Simulation summary

[r²SCAN+U+rVV10] CoPt(NH3)4(C2O4)2·4H2O in I222, #23: site moments (Co) = 2.60 μB
[r²SCAN] W-Co compound WCo3 in Pmmn, #59: log moment slope with log volume = 2.99, hydrostatic bulk modulus = 235 GPa
[r²SCAN] Y-Ru compound Y4Ru3 in I-43m, #217: permittivity at 633 nm (ε1) = 2.3, permittivity at 633 nm (ε2) = 22
[r²SCAN] magnesium iridium germanide Mg2Ir2Ge3 in C2/m, #12: mean interband ε2 from 800 to 2500 nm = 24